{"formula": "LaPd2SbP", "sg": "P4/nmm, tetragonal", "case": "(100) surface plane, film thickness 6.7 Å", "xc": "HSE06 hybrid DFT", "remark": "doubtful: it includes the strain energy of another functional's geometry", "surface energy [J m⁻²]": 0.96}